DFT results

We ran SOGGA on Li substituting for Cu in ZrCuGaGe (P4/nmm) (1 in 8) and found that its substitution energy is 0.05 eV.

We ran HSE06+D3(BJ) on a Sc_Hf center in HfTe2 (P63mc) (1 out of 8) and found that its substitution energy is -0.70 eV.

We ran DFT-PBEsol on a Pt_Ru center (next to 4 Al and 4 Ti) in Ti3Ru4Al (Pmmm) (1 out of 16) and found that its substitution energy is -0.92 eV.

We ran MS-B86bl on Be substituting for Sn in A15 Nb3Sn (Pm-3n) (1 in 8) (remark: doubtful: it includes the strain energy of another functional's geometry) and found that its substitution energy is 1.67 eV.

When a Ga_Ge center in CuGeAsS (R3m) (1 out of 13) is calculated with DFT-r2SCAN, the substitution energy is -0.93 eV.

When a Pb_As center in Nb3AsSe3 (P63/m) (1 out of 4) is calculated with DFT-r2SCAN, the substitution energy is 2.94 eV.

We ran AM05 on Sn substituting for Ge in GeCu2O4 (C2/c) (1 in 4) (remark: doubtful: it includes the strain energy of another functional's geometry) and found that its substitution energy is 0.59 eV.

When a Ge_Pb center (site 1 of 3) in MgPb3Sn2S6 (P3m1) (1 out of 9) is calculated with PET-OMAD-S (machine-learned potential), the substitution energy is 0.64 eV.